| formula | symmetry | system | functional | remark | result |
|---|---|---|---|---|---|
| WMo₉Ge₄Si₂ | #1 | point defect Sn_Si (next to 10 Mo), 1 in 4 | SevenNet-l3i5 (machine-learned potential) | - | substitution energy 1.7 eV |
| Zr₃GeO₈ | #121 | point defect Sr_Zr (8-fold site), 1 in 6 | mBEEF | doubtful: it includes the strain energy of another functional's geometry | substitution energy 7.1 eV |
| Ba₃Sr₂SnS₆ | #5 | - | PET-MAD-S 1.6 (machine-learned potential) | - | transverse speed of sound in a polycrystal 2.449 km/s; elastic Debye temperature 260.5 K |
| half-Heusler TiPtGe | - | - | B3PW91 | - | theoretical widest gap near the Fermi level 2.036 eV; theoretical gap between filled and empty levels 2.036 eV |
| Mg2Au9 | C2/m | - | DFT-r2SCAN | - | shortest distance between two atoms 2.858 Å |
| CaAuAl | #189 | (10-10)-oriented surface, 6.2 Å film | PET-OMAD-S (machine-learned potential) | - | surface energy 0.9 J/m2 |
| TaMoN | #129 | (110)-oriented surface, 4.3 Å film | DFT-HSE06 | - | density of states within about 0.2 eV of the Fermi level 0.337 states/eV per atom |
| CaCuAl | Pnma | - | DFT-PBEsol | - | density of states within about 0.4 eV of the Fermi level 0.430 states/eV per atom; shear modulus (Hill average) 32.29 GPa; Young's modulus (Hill average) 82.69 GPa; Poisson's ratio (Hill average) 0.281; longitudinal speed of sound in a polycrystal 5.310 km/s; transverse speed of sound in a polycrystal 2.933 km/s |
| Ta3W2Mo2 | Fmmm | - | PET-MAD-S 1.6 (machine-learned potential) | - | volume 17 Å³/atom |
| Ba2LaAu | P4mm | (110) surface, 8.3 Å film | HSEsol+SOC | - | work function 2.3 eV |
| Mg₂Au₃Bi | #123 | (101)-oriented surface, 12.7 Å film | DFT-PBEsol | - | work function 3.8 eV |
| In₅AlAs₃Sb₃ | #6 | point defect Cd_In (site 4 of 5), 1 in 10 | DFT (LDA) | - | theoretical gap between filled and empty levels 0.000 eV |
| Y₃Ge₂Si₂ | #2 | - | DFT-r2SCAN | - | lattice constant a 4.137 Å; lattice constant b 5.714 Å; lattice constant c 7.361 Å; density 5.236 g/cm³; mean distance to the nearest neighbour 2.646 Å; mean distance from Ge to its 9 nearest neighbours 2.975 Å |
| Ta₄V₄GaGe₃ | #10 | - | BEEF-vdW | - | density of states within about 0.4 eV of the Fermi level 0.737 states/eV per atom |
| Fe₅Ir₇ | #65 | - | DFT-HSE06 | not the ground state | theoretical band gap 0.0 eV |
| Hf₄ZnGeC₂ | #187 | point defect Ta_Hf (site 2 of 2), 1 in 16 | DFT-r2SCAN | - | density of states within about 0.4 eV of the Fermi level 0.356 states/eV per atom |
| Ti₅Ru₄Al | #123 | - | PET-MAD-S 1.6 (machine-learned potential) | - | shear modulus (Hill average) 81.47 GPa; Young's modulus (Hill average) 207.4 GPa; elastic constant C11 293.0 GPa; elastic constant C12 81.12 GPa; elastic constant C13 93.20 GPa; elastic constant C33 249.7 GPa |
| CuIn₂AsTe₂ | #119 | (100)-oriented surface, 8.7 Å film | DFT-HSE06 | - | electron affinity 4.0 eV |
| WMo₃S₂Te₆ | #6 | point defect Va_Te⁰ (site 1 of 6), 24-atom cell | r2SCAN+D3(BJ) | - | density of states within about 0.4 eV of the Fermi level 0.371 states/eV per atom |
| Cs2NiPo2 | Immm | (100) surface, 7.9 Å film | DFT-HSE06 | - | theoretical band gap 0.6 eV |
| Ca₂YAg | #99 | point defect Va_Y⁰, 32-atom cell | DFT-HSE06 | - | density of states within about 0.4 eV of the Fermi level 0.790 states/eV per atom |
| K2BaTa3O9 | P-3m1 | Zr substituting for Ta (site 2 of 2), 1 in 6 | DFT-r2SCAN | - | density of states within about 0.4 eV of the Fermi level 0.120 states/eV per atom |
| LaYCd₆ | #123 | - | DFT-r2SCAN | - | bulk modulus 61 GPa |
| GeSi₅C₆ | #8 | - | GFN1-xTB (tight binding) | - | density of states within about 0.4 eV of the Fermi level 0.100 states/eV per atom |
| BaLa₈Ir₄ | #12 | (110)-oriented surface, 12.3 Å film | DFT-PBEsol | - | work function 2.6 eV |
| LiSr₄B₃N₆ | #229 | point defect Va_B⁰, 28-atom cell, from the pure elements | DFT-PBEsol | - | defect formation energy 4.5 eV |
| Ta₅Ru | #65 | (010)-oriented surface, 20.5 Å film | DFT-r2SCAN | - | surface energy 2.8 J/m2 |
| MgY₄Ga₃ | #123 | point defect Va_Mg⁰, 32-atom cell | DFT-HSE06 | - | density of states within about 0.4 eV of the Fermi level 0.459 states/eV per atom |
| Pt₂Ag₃ | #139 | - | DFT-PBEsol | - | density of states within about 0.2 eV of the Fermi level 0.497 states/eV per atom; shear modulus (Hill average) 46.58 GPa; Young's modulus (Hill average) 128.3 GPa; elastic constant C11 281.1 GPa; elastic constant C12 109.5 GPa; elastic constant C13 147.8 GPa |
| Ta5Mo3 | C2/m | (010) surface, 4.8 Å film | DFT-r2SCAN | - | work function 3.6 eV |
| NiPtBi₂ | #164 | (11-20)-oriented surface, 8.5 Å film | N12 | doubtful: it includes the strain energy of another functional's geometry | surface energy 0.7 J/m2 |
| Sr2YAsO6 | R-3 | Ge substituting for As, 1 in 4 | rev-vdW-DF2 | doubtful: it includes the strain energy of another functional's geometry | substitution energy 0.3 eV |